4H-silicon carbide, H$_{\mathrm{i}}$–H$_{\mathrm{i}}$ complex, 4H phase, S = 1/2 center with net charge -1 e, local symmetry close to C1 | HSE (remark: this charge is never the stable one) | N↑ − N↓ summed over all C atoms 0.35 electrons | N↑ − N↓ summed over all H atoms 0.47 electrons | N↑ − N↓ summed over all Si atoms 0.18 electrons
cubic diamond (carbon), Cl$_{\mathrm{C}}$ defect, q = -2, S = 1/2, approximate Cs symmetry | PBEsol on HSE06 geometries | N↑ − N↓ summed over all C atoms 0.81 electrons | N↑ − N↓ summed over all Cl atoms 0.18 electrons
beta-silicon nitride (No. 176), C$_{\mathrm{N}}$–P$_{\mathrm{Si}}$ complex, q = -1, S = 1/2, 3-fold coordinated N site with a mean Si–N distance of 1.74 Å, approximate Cs symmetry | PBEsol on HSE06 geometries (remark: this charge is never the stable one) | N↑ − N↓ summed over all C atoms 0.03 electrons | N↑ − N↓ summed over all N atoms 0.42 electrons | N↑ − N↓ summed over all P atoms 0.36 electrons | N↑ − N↓ summed over all Si atoms 0.20 electrons
monoclinic hafnium oxide, C$_{\mathrm{O}}$–F$_{\mathrm{i}}$ complex, charge state 0, total spin 1/2, O site with CN = 3 (avg. O–Hf 2.08 Å), point group ≈ C1 | PBEsol on HSE06 geometries (remark: a lower, rearranged state exists) | N↑ − N↓ summed over all C atoms 0.62 electrons | N↑ − N↓ summed over all F atoms 0.03 electrons | N↑ − N↓ summed over all Hf atoms 0.10 electrons | N↑ − N↓ summed over all O atoms 0.25 electrons
diamond cubic silicon (No. 227), Pt$_{\mathrm{Si}}$–C$_{\mathrm{i}}$ complex, q = +1, S = 1/2, approximate Cs symmetry | r²SCAN on HSE06 geometries | N↑ − N↓ summed over all C atoms 0.55 electrons | N↑ − N↓ summed over all Pt atoms 0.01 electrons | N↑ − N↓ summed over all Si atoms 0.44 electrons
alpha-quartz silica (No. 154), C$_{\mathrm{Si}}$–V$_{\mathrm{O}}$ complex, spin-1/2 center with charge +1 and roughly C1 symmetry | PBEsol on HSE06 geometries (remark: this charge is never the stable one) | N↑ − N↓ summed over all C atoms 0.02 electrons | N↑ − N↓ summed over all O atoms 0.28 electrons | N↑ − N↓ summed over all Si atoms 0.69 electrons
rocksalt magnesium oxide, C$_{\mathrm{O}}$ defect, defect charge 0, electronic spin 1, close to trigonal D$_{3d}$ symmetry | r²SCAN on HSE06 geometries | N↑ − N↓ summed over all C atoms 1.44 electrons | N↑ − N↓ summed over all Mg atoms 0.25 electrons | N↑ − N↓ summed over all O atoms 0.31 electrons
monoclinic HfZrO$_4$ (HZO) (No. 7), C$_{\mathrm{O}}$ defect, ferroelectric orthorhombic phase with alternating (001) planes of Hf and Zr, q = +3, S = 1/2, at the O site neighboring 2 Hf and 2 Zr at 2.19 Å on average, near-C1 symmetry | DD-PBE0 on HSE06 geometries | N↑ − N↓ summed over all C atoms 0.56 electrons | N↑ − N↓ summed over all Hf atoms 0.09 electrons | N↑ − N↓ summed over all O atoms 0.26 electrons | N↑ − N↓ summed over all Zr atoms 0.09 electrons
monoclinic gallium oxide, C$_{\mathrm{O}}$–C$_{\mathrm{O}}$ complex, charge state -1, S = 1/2, on two O sites coordinated by 3 and 3 Ga at average distances of 1.87 and 1.87 Å respectively, approximately C_2h symmetry | DD-PBE0 on HSE06 geometries | N↑ − N↓ summed over all C atoms 0.57 electrons | N↑ − N↓ summed over all Ga atoms 0.28 electrons | N↑ − N↓ summed over all O atoms 0.15 electrons
hexagonal lanthanum oxide (No. 164), C$_{\mathrm{La}}$ defect, q = +3, S = 1, approximate C1 symmetry | PBEsol on HSE06 geometries (remark: a lower, rearranged state exists; not fully relaxed) | N↑ − N↓ summed over all C atoms 0.00 electrons | N↑ − N↓ summed over all La atoms -0.01 electrons | N↑ − N↓ summed over all O atoms 2.01 electrons
monoclinic zirconia, C$_{\mathrm{i}}$ defect, spin-1/2 center with charge +1 and roughly C1 symmetry | DD-PBE0 on HSE06 geometries (remark: this charge is never the stable one) | N↑ − N↓ summed over all C atoms 0.56 electrons | N↑ − N↓ summed over all O atoms 0.29 electrons | N↑ − N↓ summed over all Zr atoms 0.15 electrons